With r²SCAN+rVV10, we obtain for Sc2SiS (space group Cmcm, #63) an incompressibility of 107 GPa.
Calculations on LiIn2PS2 (space group I-4m2, #119) with r²SCAN+rVV10 yield an incompressibility of 50 GPa.
Calculations on Zr2TaC2 (space group P-3m1, #164) with r²SCAN yield an incompressibility of 171 GPa.
With r²SCAN+rVV10, we obtain for Bi4Te5S (space group Cm) an incompressibility of 29 GPa.